DFT results

We ran vdW-DF-C09 on Ga2TeSe (#187) and found that its calculated E_gap (HOMO-LUMO) is 0.118 eV.

We ran PBE on substitutional Al on the In site (Al_In) in chalcopyrite CuInS2 (#122) (1 in 8) and found that its calculated E_gap (HOMO-LUMO) is 0.140 eV.